Calculated properties

With LAK, we obtain for Mg$_{3}$TiNi$_{2}$ in No. 227 (r2SCAN-relaxed structure) an areal ballistic conductance for transport normal to the (001) plane of 0.326 ×10¹⁵ S/m², an areal ballistic conductance for transport normal to the (110) plane of 0.330 ×10¹⁵ S/m² and an areal ballistic conductance for transport normal to the (111) plane of 0.339 ×10¹⁵ S/m².
Calculations on Li$_{2}$PdAl in No. 216 (r2SCAN-relaxed structure) with LAK yield an areal ballistic conductance for transport normal to the (001) plane of 0.941 ×10¹⁵ S/m², an areal ballistic conductance for transport normal to the (110) plane of 0.894 ×10¹⁵ S/m² and an areal ballistic conductance for transport normal to the (111) plane of 0.913 ×10¹⁵ S/m².
With HSE06, we obtain for LaIrIn$_{2}$ in No. 63 (relaxed using the r2SCAN functional, a the shortest axis and b the longest) an areal ballistic conductance for transport normal to the (111) plane of 0.390 ×10¹⁵ S/m².
Calculations on thiospinel CuIr$_{2}$S$_{4}$ in No. 227 (r2SCAN-relaxed structure) with r²SCAN yield an areal ballistic conductance for transport normal to the (001) plane of 0.297 ×10¹⁵ S/m², an areal ballistic conductance for transport normal to the (110) plane of 0.306 ×10¹⁵ S/m² and an areal ballistic conductance for transport normal to the (111) plane of 0.296 ×10¹⁵ S/m².
Calculations on BaAg$_{2}$As$_{2}$ in No. 139 (r2SCAN-relaxed structure) with LAK yield an areal ballistic conductance for transport normal to the (001) plane of 0.175 ×10¹⁵ S/m², an areal ballistic conductance for transport normal to the (100) plane of 0.113 ×10¹⁵ S/m², an areal ballistic conductance for transport normal to the (110) plane of 0.122 ×10¹⁵ S/m², an areal ballistic conductance for transport normal to the (101) plane of 0.122 ×10¹⁵ S/m² and an areal ballistic conductance for transport normal to the (111) plane of 0.125 ×10¹⁵ S/m².
With HSE06, we obtain for Ti$_{2}$Pd$_{3}$ in No. 63 (r2SCAN-optimized geometry, lattice parameters a > b > c) an areal ballistic conductance for transport normal to the (001) plane of 0.460 ×10¹⁵ S/m², an areal ballistic conductance for transport normal to the (100) plane of 0.335 ×10¹⁵ S/m², an areal ballistic conductance for transport normal to the (010) plane of 0.455 ×10¹⁵ S/m², an areal ballistic conductance for transport normal to the (110) plane of 0.446 ×10¹⁵ S/m², an areal ballistic conductance for transport normal to the (101) plane of 0.453 ×10¹⁵ S/m² and an areal ballistic conductance for transport normal to the (011) plane of 0.463 ×10¹⁵ S/m².
Calculations on TaRu in P4/mmm (r2SCAN structure) with r²SCAN (remark: the lattice has imaginary phonons at 295 K in one or more functionals) yield an areal ballistic conductance for transport normal to the (001) plane of 1.36 ×10¹⁵ S/m², an areal ballistic conductance for transport normal to the (100) plane of 1.08 ×10¹⁵ S/m², an areal ballistic conductance for transport normal to the (110) plane of 1.10 ×10¹⁵ S/m², an areal ballistic conductance for transport normal to the (101) plane of 1.29 ×10¹⁵ S/m² and an areal ballistic conductance for transport normal to the (111) plane of 1.26 ×10¹⁵ S/m².
Calculations on YAgPb in P-62m (r2SCAN structure) with HSE06 yield an areal ballistic conductance for transport normal to the (0001) plane of 0.0812 ×10¹⁵ S/m², an areal ballistic conductance for transport normal to the (10$\bar{1}$0) plane of 0.0467 ×10¹⁵ S/m², an areal ballistic conductance for transport normal to the (11$\bar{2}$0) plane of 0.0463 ×10¹⁵ S/m² and an areal ballistic conductance for transport normal to the (10$\bar{1}$1) plane of 0.0750 ×10¹⁵ S/m².